Calculations on Rb2Cu3AlF12 (space group #5) with r²SCAN yield a formation energy of -2.58 eV/atom. With r²SCAN, we obtain for Zr2Sn3O10 (space group #12) a formation energy of -2.54 eV/atom.